| compound | symmetry | theory | result |
|---|---|---|---|
| monoclinic Mn3CoAs4 | P2/m | r2SCAN | shortest Co–As bond length 2.47 Å; shortest Mn–As bond length 2.53 Å |
| triclinic Tb6IrBr10 | P-1 | r2SCAN+rVV10 | shortest Tb–Ir bond length 2.63 Å; shortest Tb–Br bond length 2.80 Å |
| trigonal K2NaAg3(CN)6 | P-31m | r2SCAN | shortest C–N bond length 1.16 Å; shortest Ag–C bond length 2.04 Å; shortest Na–N bond length 2.50 Å; shortest K–N bond length 2.85 Å |
| rhombohedral LaMgPd4Zn2 | R-3m | r2SCAN | shortest Mg–Pd bond length 2.57 Å; shortest Pd–Zn bond length 2.61 Å; shortest La–Pd bond length 3.07 Å |
| hexagonal Sc3Mg3Pd2Au | P-62m | r2SCAN | shortest Mg–Au bond length 2.70 Å; shortest Mg–Pd bond length 2.70 Å; shortest Sc–Pd bond length 2.93 Å |
| monoclinic LiPuClF4 | C2/m | r2SCAN | shortest Li–F bond length 1.81 Å; shortest Pu–F bond length 2.11 Å; shortest Pu–Cl bond length 2.76 Å |
| orthorhombic Pd5Sn2 | Cccm | r2SCAN | shortest Pd–Sn bond length 2.66 Å |
| orthorhombic Pr3Mn4Sn4 | Immm | r2SCAN | shortest Mn–Sn bond length 2.78 Å; shortest Pr–Sn bond length 3.26 Å |
| monoclinic La2Pt6Sb | C2/m | r2SCAN | shortest Pt–Sb bond length 2.63 Å; shortest La–Pt bond length 3.02 Å |
| hexagonal ScNi2Cu3 | P6/mmm | r2SCAN | d_NN(Cu–Cu) 2.38 Å; shortest Ni–Cu bond length 2.43 Å; shortest Sc–Ni bond length 2.75 Å |
| tetragonal SrAu4Ga4 | P4_2/nmc | r2SCAN | shortest Au–Ga bond length 2.59 Å; shortest Sr–Au bond length 3.35 Å |
| tetragonal Al2GeS | I-42d | r2SCAN | shortest Al–Ge bond length 2.42 Å; shortest Al–S bond length 2.43 Å |
| tetragonal Pd7SnSb2As2 | I4/mmm | r2SCAN | shortest Pd–As bond length 2.45 Å; shortest Pd–Sb bond length 2.67 Å; shortest Pd–Sn bond length 2.76 Å |
| hexagonal Sc3CrAl3Si2 | P-62m | r2SCAN | shortest Al–Si bond length 2.55 Å; shortest Cr–Al bond length 2.61 Å; shortest Sc–Cr bond length 2.80 Å |
| rhombohedral Li4NpTa3N8 | R-3m | r2SCAN | shortest Ta–N bond length 2.10 Å; shortest Np–N bond length 2.18 Å; shortest Li–N bond length 2.28 Å |
| triclinic C18H18ClN3O4 | P1 | r2SCAN+rVV10 | shortest C–Cl bond length 1.73 Å |
| ZrTa3C4 | Pm-3m | r2SCAN | shortest Ta–C bond length 2.26 Å; shortest Zr–C bond length 2.26 Å |
| weberite-type Ho3TaO7 | - | r2SCAN | shortest Ta–O bond length 1.92 Å; shortest Ho–O bond length 2.19 Å |
| trigonal LiBaHgF6 | P312 | r2SCAN | shortest Li–F bond length 2.04 Å; shortest Hg–F bond length 2.18 Å; shortest Ba–F bond length 2.62 Å |
| monoclinic Na2Bi2US6 | C2/m | r2SCAN+rVV10 | shortest U–S bond length 2.68 Å; shortest Bi–S bond length 2.77 Å; shortest Na–S bond length 2.90 Å |
| monoclinic Ca4SbI5 | C2/m | r2SCAN+rVV10 | shortest Ca–Sb bond length 3.06 Å; shortest Ca–I bond length 3.12 Å |
| hexagonal ZnGaAl2 | P6_3/mmc | r2SCAN | shortest Zn–Al bond length 2.74 Å; shortest Ga–Al bond length 2.81 Å |
| rhombohedral BiInF6 | R-3 | r2SCAN | shortest In–F bond length 2.08 Å; shortest Bi–F bond length 2.27 Å |
| monoclinic Cs3NaPu2I9 | C2/m | r2SCAN+U | shortest Na–I bond length 3.08 Å; shortest Pu–I bond length 3.10 Å; shortest Cs–I bond length 4.12 Å |
| tetragonal cadmium sulphide (CdS) | I4/m | r2SCAN+rVV10 | shortest Cd–S bond length 2.47 Å |
| monoclinic Sr4GeBr4 | C2/m | r2SCAN+rVV10 | shortest Sr–Ge bond length 2.99 Å; shortest Sr–Br bond length 3.13 Å |
| hexagonal TiWRh6 | P-6m2 | r2SCAN | d_NN(Rh–Rh) 2.68 Å; shortest W–Rh bond length 2.69 Å; shortest Ti–Rh bond length 2.70 Å |
| rhombohedral Y2SiBr2 | R-3m | r2SCAN+rVV10 | shortest Y–Si bond length 2.85 Å; shortest Y–Br bond length 2.95 Å |
| triclinic Rb2TlPaI8 | P-1 | r2SCAN+rVV10 | shortest Pa–I bond length 2.93 Å; shortest Tl–I bond length 3.33 Å; shortest Rb–I bond length 3.50 Å |
| monoclinic Tl3NpS3 | P2_1/m | r2SCAN+rVV10 | shortest Np–S bond length 2.75 Å; shortest Tl–S bond length 2.93 Å |
| monoclinic RbMnUTe3 | P2_1/m | r2SCAN+rVV10 | shortest Mn–Te bond length 2.68 Å; shortest U–Te bond length 3.13 Å; shortest Rb–Te bond length 3.64 Å |
| monoclinic C4H10ClNO3 | P2_1 | r2SCAN+rVV10 | shortest H–O bond length 0.98 Å; shortest H–N bond length 1.03 Å; shortest C–H bond length 1.09 Å; shortest C–O bond length 1.21 Å; shortest H–Cl bond length 2.08 Å |